Computed values

| Crystal | Space group | Case | Theory | Remark | Result |
|---|---|---|---|---|---|
| CH2CH2OH adsorbed on Ir(111) precovered with 1.9 (MeCp) per nm² | - | 1.61 nm² cell | rev-vdW-DF2 | - | q_ads (Bader) -0.15 e; adsorption-induced work function change -0.26 eV; largest harmonic frequency of the adsorbed species 3424 cm-1 |
| amorphous oxide of In and Zn in the atomic ratio 1:2 | - | mean spectrum of 8 random O atoms, no defects, quench #7, broadening = 1 eV, energy calibrated to expt. ZnO peak | LAK with a full core hole on r2SCAN geometries | such values missed their lab check; a learned potential made the glass | O K-edge XANES onset energy at σ = 0.25 Mb 531.67 eV; centre of gravity of the oxygen K-edge X-ray absorption spectrum over 528–548 eV 538.34 eV; O K-edge NEXAFS peak position (1st of 2) 534.1 eV; energy position of oxygen K-edge XANES peak 2 of 2 537.5 eV |
| gaseous dmamp | - | name: 1-dimethylamino-2-methyl-2-propoxyl radical | binary-encounter-Bethe (BEB) theory on G0W0 levels//ωB97X-D3(BJ) | this method missed its lab check | peak electron-impact TICS 21.5 Å² |
| CF2 adsorbed on low-cristobalite SiO2(101) with a surface NH2 density of 4.9 nm⁻² | - | coverage 0.61 × 10¹⁴ cm⁻², molecular state | RPBE-D3//r2SCAN+rVV10 | not checked against measurements; the surface is metastable, as it has a lower form; at best metastable, as a reacted form is lower in r2SCAN+rVV10 | E_ads (negative for stable adsorption) -0.37 eV |
| clean Mo(110) | - | reaction RuCp2 → Ru(C5H5)* + C5H5* (dissociative adsorption), periodic surface cell, 1.12 nm² | r2SCAN+rVV10 | - | length of the shortest of 5 scissile Ru–C bonds in the TS geometry 2.13 Å; TS bond length r(Ru–C), longest of 5 bonds broken in the reaction 3.29 Å; lower bound on the size of the imaginary frequency along the reaction coordinate at the TS 70 cm-1 |
| cleavage of the Ge–Si bond by aqueous OH⁻ in the GeH2(SiH3)-SiH3 cluster model of SiGe | - | no added explicit waters, c(etchant) = 1 mol dm⁻³, adduct-free direct pathway | PBE0-D3(BJ)/SMD//B3LYP-D4 | this method missed its lab check; the change with temperature is unreliable; with so few waters the barrier may be far off; ωB97M-V's barriers for Ge and SiGe are far above those from measured etch rates | log10(k_Eyring/s⁻¹) per bond at 80 °C with 1 mol/L etchant 1.5 |
| V_Al near the SiO2/Al0.25Ga0.75N interface on the polar faces of Al0.25Ga0.75N | - | 0.6 Å into the Al0.25Ga0.75N from interface 1, the metal face, (0001), of Al0.25Ga0.75N against SiO2, at a site bonded to 3 N + 1 O, Fermi level at the VBM of Al0.25Ga0.75N, against fcc Al | HSE06 hybrid DFT | one site in one model; a hybrid's energy for a metal is a doubtful reference; not checked against measurements | formation energy of the defect with charge q = -1 9.12 eV; formation energy of the defect with charge q = -2 11.14 eV; formation energy of the defect with charge q = -3 13.96 eV |
| gallium antimonide GaSb | F-43m | PKA on the Ga sublattice, PKA bonded to 4 Sb, 144-atom supercell, T = 0 K, recoil about 3° off [111] and 3° from the direction to a bonded neighbor, impact parameter 0.1 Å with the Sb atom 2.6 Å ahead, single trajectory at a PKA energy of 14.3 eV | HSE06 on r2SCAN geometries | not checked against measurements | stored energy of the relaxed damage 4.66 eV |
| magnesium and zirconium co-doped Al0.75Sc0.25N, rocksalt phase, at 4.17% and 4.17% of the cation sites, respectively | - | zero stress, one Al32Sc12Zr2Mg2N48 special quasirandom structure (SQS) | HSE06 on r2SCAN+rVV10 geometries | the same calculation in r2SCAN+rVV10 missed its lab check | energy referenced to the wurtzite polymorph 129.5 meV per formula unit |
| amorphous oxide of Ga and Zn in the atomic ratio 5:1 | - | O atom (bonded to 3 Ga; 3.11 Å from the defect) at interstitial H (charge -1; as a hydroxyl; nearest metals Ga at 2.3 Å, Ga at 2.5 Å, Ga at 2.6 Å, Zn at 2.7 Å and Ga at 2.9 Å) | r2SCAN meta-GGA | such values missed their lab check; a learned potential made the glass; metals trap two of the electrons | ¹⁷O quadrupolar coupling constant C_Q 5.80 MHz; electric field gradient asymmetry parameter 0.27 |
| the reaction Si3H8* → SiH3SiH2SiH2* + H* on Si-terminated CoSi2(111) precovered with 3.6 CO per nm² | - | 1.12 nm² cell | rev-vdW-DF2 | not checked against measurements | energy change of the surface reaction, each species adsorbed on its own -0.62 eV |
| YF3 (010) with one YF3 unit added | - | reaction Y(acac)* + F* + Hacac(g) → Y(acac)2* + HF(g) at the added Y atom (originally bonded to 6 F), 1.66 nm^2 surface supercell | r2SCAN+rVV10 | not checked against measurements | reaction energy of ligand uptake 0.01 eV |
| Si on C's site near the interface of nitrided SiO2 on the polar faces of 4H-SiC | - | 0.4 Å into the 4H-SiC from interface 2, the C face, (000-1), of 4H-SiC against nitrided SiO2, at a site bonded to 1 O + 3 Si | HSE06 hybrid DFT | one site in one model; a charge may be bound only by the small cell | integrated spin density in charge state -2 0.00 Bohr magnetons; closest-neighbor bond length of the Si atom, to O, charge state -2 1.631 Å; IAO charge of the Si atom, charge state -2 0.39 e |
| monoclinic ZrO2 | - | silicon–tantalum complex (Si_Zr–Ta_Zr), lowest-energy configuration for each charge state | r2SCAN meta-GGA | not checked against measurements | lowest principal value of the force dipole tensor at defect charge q = +1, Fermi level at the top of the valence band (positive when it dilates the crystal) -21.2 eV; intermediate principal value of the elastic dipole tensor (positive = expansive) for charge state +1, Fermi level at the VBM -3.5 eV; maximum eigenvalue of the elastic dipole tensor Pij for q = +1 and EF = E_VBM (positive = expansive) -0.8 eV |
| Os | P63/mmc | beryllium diffusion via vacancies, Os-site substitutional–vacancy pair, vacancy also on the Os site | PBEsol on r2SCAN geometries | the same calculation in r2SCAN missed its lab check on differences between solutes | activation energy of diffusion with equilibrium vacancies 5.68 eV; Q at fixed vacancy concentration 2.20 eV |
| vapor-phase oxidative addition (OA) step Rh(CH2CHCH2)(CO)2 + H2S → RhH(CH2CHCH2)(SH)(CO)2 | - | - | PW6B95-D3(BJ)//ωB97X-D3(BJ) | the same calculation in ωB97M-V missed its lab check on transition metals' reaction enthalpies; a species has a lower, rearranged form; the path may end in a higher isomer of the product | ΔrH(298 K) 22.1 kJ mol⁻¹ |
| Si vacancy defect near the (111) Si/SiO2 interface | - | 8.0 Å from interface 1 into the Si, bonded to 4 Si atoms | HSE06 hybrid DFT | one site in one model | integrated spin density in charge state 0 0.00 Bohr magnetons; minimum Si–Si distance across the vacancy (q = 0) 2.81 Å |
| SiHCl3(a) → SiCl3(a) + H(a) on Si-terminated t-WSi2(112) predosed to a coverage of 6.4 Br atoms/nm² | - | cell cross-section 1.24 nm^2 | RPBE//rev-vdW-DF2 | the surface itself rearranges; the layer has a lower arrangement that the search missed; the barrier may be too high, as the path starts above the reactants' lowest state; the layer rearranges into a higher form than its reference, and a lower one may exist; the reactant is unbound in this method, so this means little | barrier height from the adsorbed reactant to the transition state 2.63 eV |
| the gas-phase dissociation CoCp(thf)⁺ → CoCp⁺ + THF | - | thf: tetrahydrofuran | ωB97M-V//ωB97X-D3(BJ) | not checked against measurements | fragmentation energy at 0 K 2.30 eV |
| cadmium telluride CdTe | - | tantalum-on-cadmium substitution (Ta_Cd), charge +3, atom: Te with 1 Ta at 2.64 Å and 3 Cd at 3.08 Å, 2.6 Å from the defect | r2SCAN ΔSCF | such values missed their lab check, which had only other elements | Te 3d core-level shift relative to the perfect crystal 1.16 eV; Te 3d BE shift due to initial-state effects, relative to the perfect lattice 1.21 eV; final-state relaxation contribution to the Te 3d BE shift from the perfect-lattice value -0.05 eV |
| aqueous cleavage of the Sn-O bond of Sn(CH3)2(OH)-OSn(OH)2CH3 (a cluster model of a tin-oxo resist) by OH⁻ | - | hydrolysis reaction, 3 additional explicit waters, etchant concentration 1 mol/L | ωB97M-V/C-PCM//B3LYP-D4 | this method missed its lab check; includes the metal's uptake of water; the metal may hold too few waters; forms with a further bridge, which can be much lower, were left out | Gibbs free energy of the reactant complex relative to the separated reactants at 25 °C -45.3 kJ mol⁻¹; Gibbs free energy change from the separated reactants to the product complex at 25 °C -32.0 kJ mol⁻¹ |
| Si on Ga's site with added H near the interface of amorphous SiO2 on β-Ga2O3(-201) | - | at a depth of 2.5 Å inside the β-Ga2O3, measured from interface 1 | HISS | one site in one model; its depth differs with its charge; not checked against measurements | binding energy (positive if bound) relative to a free H atom (Fermi level at the VBM of β-Ga2O3) 6.33 eV; binding energy (positive if bound) relative to a free H atom (Fermi level at mid-gap of β-Ga2O3) 3.65 eV; binding energy (positive if bound) relative to a free H atom (Fermi level at the CBM of β-Ga2O3) 0.97 eV |
| bulk body-centred tetragonal (P42/mnm) ZnO | - | - | LDA on r2SCAN+rVV10 geometries | not checked against measurements | total energy with respect to the bulk wurtzite structure (space group P63mc) 73.0 meV per cation |
| amorphous SiO2 with one OH group to six Si (modelled as Si36O75H6) | - | reaction Si-O + H2S → Si-SH + H-O of one molecule with one Si-O bond, at one 1.61 Å bond picked for a low product, with the attacked Si bonded to 4 O, and the leaving O to 2 Si at an angle of 141° to the bond | r2SCAN on r2SCAN+rVV10 geometries | the same calculation in r2SCAN+rVV10 missed its lab check on reaction energies; the glass is a bond-switching model | reaction energy ΔE referenced to the isolated molecule and the bare glass, negative if favorable 0.47 eV |
| the aqueous cleavage of the Si-Ge bond of Si(GeH3)(OH)2-GeH3 (a cluster model of SiGe) by HF2⁻ | - | 6 further explicit waters, etchant at 1 mol/L, associative path | ωB97M-V/SMD//B3LYP-D4 | this method missed its lab check | ΔE_elec of the product complex vs. separated reactants -137.3 kJ mol⁻¹ |
| B/P co-doped amorphous silica (3 B and 2 P per 14 Si, Si28B6P4O75 supercell) | - | reaction B-O + HBr → B-Br + H-O of one molecule with one B-O bond, for one 1.38 Å B–O bond chosen for a low-energy transition state, attacked B bonded to 3 O, leaving O bonded to 1 B and 1 Si with a bond angle of 127° | r2SCAN+rVV10 | barely checked against measurements; the glass is a bond-switching model; probably about 0.2 eV too low, to judge by coupled cluster on molecules | transition-state energy relative to the gas-phase molecule and pristine glass 0.68 eV; activation energy relative to the molecule's lowest-energy state next to the bond 1.21 eV |
| P_ad on the (111) face of Rh | - | 1.8 P atoms per nm², energetically preferred site | rev-vdW-DF2 | - | signed vertical distance of P above the clean slab's top atoms 1.62 Å; P–Rh nearest-neighbour distance 2.25 Å; Bader charge on P 0.20 e |
| aqueous-phase water attack that cleaves the Si-O bond of a low-k carbon-doped oxide model (the Si(CH3)F2-OSiH3 cluster) | - | model with 3 extra explicit waters, reacting associatively in pure water | ωB97M-V/C-PCM//B3LYP-D4 | this method missed its lab check; the change with temperature is unreliable | log10(k_Eyring/s⁻¹) per bond at 80 °C in pure water -1.1; log10(k_Eyring/s⁻¹) per bond at 160 °C in pure water -0.1 |
| the gas-phase protolysis Ta(NH2)2Br3 + NH3 → Ta(NH2)3Br2 + HBr | - | - | ωB97M-V//ωB97X-D3(BJ) | - | Eckart tunnelling correction κ for the highest-energy TS at 100 °C 1; Eckart tunnelling correction κ for the highest-energy TS at 200 °C 1; Eckart tunnelling correction κ for the highest-energy TS at 300 °C 1; Eckart tunnelling correction κ for the highest-energy TS at 400 °C 1 |
| H-covered Si0.5Ge0.5(100) surface (2×1, 1 H on each dimer atom) | - | etch step (*Si)GeH3 + *Ge-H → *Si + *Ge + GeH4(g) (GeH4 leaving, with a neighbour's H; once the site has reacted with 2 H2), surface Ge with pre-reaction bonds to H of 1.53, 1.53 and 1.54 Å and to Si of 2.40 Å, of which the 2.40 Å one breaks, lateral cell area 1.22 nm² | rev-vdW-DF2//r2SCAN+rVV10 | r2SCAN+rVV10 missed its lab check on desorption; may include the relief of strain in an etched pit; one random arrangement of the alloy | energy of reaction to form the isolated products 1.08 eV; desorption energy of the gas-phase product 0.26 eV |
| solid Tm(C2H12B2N)3(thf) (C2H12B2N has SMILES [BH3-][N+]([BH3-])(C)C) | - | molecular solid, P21/c, 4 f.u. per primitive cell | r2SCAN+rVV10//rev-vdW-DF2 | the same calculation in rev-vdW-DF2 missed its lab check on differences between like compounds; melting and decomposition are ignored | log10 VP (Pa, 25 °C) -8.4; log10 VP (Pa, 200 °C) 1.2; log10 VP (Pa, 250 °C) 2.8; log10 VP (Pa, 300 °C) 4.1; temperature for a sublimation pressure of 1 Torr 500 K |
| (0001)-oriented β-Si3N4 covered by NH2 and NH species at respective areal densities of 6.0 and 6.0 per nm² | - | etch step (*N)HfF3 + HF(g) + H2O(g) → *NH + HfF4(g) + H2O(g) (HF breaking the last Hf-N back bond, with H2O as the proton's relay; once the site has reacted with 2 HF; Hf in place of the reacting Si atom; the site also has a dative bond to *NH2), supercell cross-section 1.50 nm² | RPBE//r2SCAN+rVV10 | not checked against measurements | coadsorption energy E_coads of both reactant molecules (negative = bound) -0.71 eV; net energy change from isolated reactants to isolated products -0.54 eV; ΔE_rxn from isolated reactants to adsorbed products (before desorption) -1.00 eV; product desorption energy (total for both gas molecules) 0.46 eV |